Computed values

Ca<sub>2</sub>FePtO<sub>6</sub> (P2<sub>1</sub>/c) by r2SCAN+U => bulk/shear modulus ratio 2.31, longitudinal wave speed c<sub>L</sub> 6.61 km s⁻¹, shear-wave speed c<sub>s</sub> 3.46 km s⁻¹, average elastic wave velocity v<sub>m</sub> 3.87 km s⁻¹, T<sub>Debye</sub> 512 K, minimum lattice thermal conductivity 1.5 W/m-K